According to r2SCAN, the (B_Si–C_i) defect complex in diamond cubic elemental silicon (Fd-3m) (charge 0, C2v symmetry) has a d(B–C) at the defect (64-atom host supercell, 1 k-point) of 1.473 angstrom and a total magnetic moment (spin contribution) of 1 μ_B.
According to HSE06 at r2SCAN's lattice, the (B_Si–C_i) defect complex in 4H-carborundum (4H polytype, charge +1, Cs symmetry) has a shortest B–C bond length at the defect of 1.459 angstrom.